Calculated properties

Task: estimate the RPBE on rescaled rev-vdW-DF2 geometries result for atomic O on the stepped (211) facet of Rh (O areal density 1.4 nm⁻², minimum-energy site) (remark: the same calculation in rev-vdW-DF2 missed its lab check on pure metals).
Answer: adsorption energy of O relative to H2O(g) − H2(g) (negative = exothermic) 0.26 eV

Q: What does r2SCAN+rVV10 on rescaled rev-vdW-DF2 geometries give for S_ad on NiSi2(111) (Si termination) (S areal density 2.0 nm⁻², minimum-energy site) (remark: the same calculation in rev-vdW-DF2 missed its lab check on pure metals)?
A: The adsorption energy of S relative to H2S(g) − H2(g) (negative = exothermic) is -0.96 eV.

Task: estimate the RPBE on rescaled rev-vdW-DF2 geometries result for the H adatom on the ferromagnetic Ni(100) surface (H areal density 1.8 nm⁻², minimum-energy site) (remark: the same calculation in rev-vdW-DF2 missed its lab check on pure metals).
Answer: chemisorption energy of hydrogen (reference: 0.5 H2 gas, exothermic negative) -0.34 eV

Q: What does r2SCAN+rVV10 give for the reaction As4(g) → As4* (adsorption of a growth species) on clean InAs(001)-(2×4)β2 (2.96 nm² surface cell) (remark: not checked against measurements)?
A: The reaction energy for adsorption (negative if exothermic) is -0.91 eV.

Task: estimate the HSE06-D3(BJ) on r2SCAN+rVV10 geometries result for a single He atom on a freestanding 1H-MoTe2 monolayer with one Te vacancy in the top surface (remark: r2SCAN+rVV10 missed its lab check on the few such cases measured).
Answer: ΔE_ads for physisorption on the top side, negative when bound -0.029 eV

Task: estimate the rev-vdW-DF2 on r2SCAN+rVV10 geometries result for one Ar atom on free-standing monolayer h-BN with a triangular 16-atom hole (ten B and six N) whose 12 rim atoms are replaced by O (relaxed defect has inequivalent sides, one taken as the top) (remark: r2SCAN+rVV10 missed its lab check on the few such cases measured).
Answer: ΔE_ads for physisorption on the top side, negative when bound -0.079 eV

Task: estimate the rev-vdW-DF2 on r2SCAN+rVV10 geometries result for a single HF molecule on free-standing graphene with a 6-atom ring vacancy (remark: r2SCAN+rVV10 missed its lab check on the few such cases measured; the molecule can also react with the sheet).
Answer: Ead at the equilibrium physisorption distance (negative means bound) -0.238 eV

Task: estimate the RPBE on rescaled rev-vdW-DF2 geometries result for B_ad on the (100) face of Mo (B areal density 1.3 nm⁻², minimum-energy site) (remark: the same calculation in rev-vdW-DF2 missed its lab check on pure metals).
Answer: Ead of B with μ_B = E(BH3) − (3/2) E(H2) (gas-phase molecules, negative if exothermic) -2.09 eV

Q: What does BEEF-vdW on rescaled rev-vdW-DF2 geometries give for B_ad on the (100) face of Cu (B areal density 1.7 nm⁻², minimum-energy site) (remark: the same calculation in rev-vdW-DF2 missed its lab check on pure metals)?
A: The Ead of B with μ_B = E(BH3) − (3/2) E(H2) (gas-phase molecules, negative if exothermic) is 0.24 eV.

Q: What does HSE06-D3(BJ) on r2SCAN+rVV10 geometries give for one N2 molecule on free-standing monolayer H-phase MoS2 with a seven-atom vacancy of one Mo and its six S neighbours (remark: r2SCAN+rVV10 missed its lab check on the few such cases measured; the molecule can also react with the sheet)?
A: The Ead at the equilibrium physisorption distance (negative means bound) is -0.193 eV.

Q: What does HSE06-D3(BJ)//r2SCAN+rVV10 give for the reaction P2(g) → P2* (adsorption of a growth species) on GaAs (001) (clean, c(4x4) alpha phase) (1.28 nm² surface cell) (remark: not checked against measurements)?
A: The reaction energy for adsorption (negative if exothermic) is -1.49 eV.

Q: What does rev-vdW-DF2//r2SCAN+rVV10 give for the reaction AlCH3(g) → AlCH3* (adsorption of a growth species) on AlN (0001) face covered with adsorbed hydrogen (0.75 ML H coverage, 1.00 nm² surface cell) (remark: not checked against measurements)?
A: The reaction energy for adsorption (negative if exothermic) is -2.98 eV.

Q: What does BEEF-vdW on rescaled rev-vdW-DF2 geometries give for P_ad on the (111) face of Pt (P areal density 2.1 nm⁻², minimum-energy site) (remark: the same calculation in rev-vdW-DF2 missed its lab check on pure metals)?
A: The Ead of P with μ_P = E(PH3) − (3/2) E(H2) (gas-phase molecules, negative if exothermic) is -2.21 eV.

Task: estimate the BEEF-vdW on rescaled rev-vdW-DF2 geometries result for atomic B on the Si-terminated hexagonal MoSi2(10-11) surface (B areal density 1.4 nm⁻², minimum-energy site) (remark: the same calculation in rev-vdW-DF2 missed its lab check on pure metals).
Answer: Ead of B with μ_B = E(BH3) − (3/2) E(H2) (gas-phase molecules, negative if exothermic) -0.76 eV

Task: estimate the rev-vdW-DF2 result for Cl_ad on PtSi(011) (Si termination) (b < a < c setting, Cl coverage 1.3 nm⁻², lowest-energy site) (remark: this method missed its lab check on pure metals).
Answer: E_ads (Cl, ref. HCl − ½ H2 gas), negative if exothermic -1.54 eV

Q: What does rev-vdW-DF2//r2SCAN+rVV10 give for the reaction Sb2(g) → Sb2* (adsorption of a growth species) on clean GaSb(110) surface (1.58 nm² surface cell) (remark: not checked against measurements)?
A: The reaction energy for adsorption (negative if exothermic) is -1.82 eV.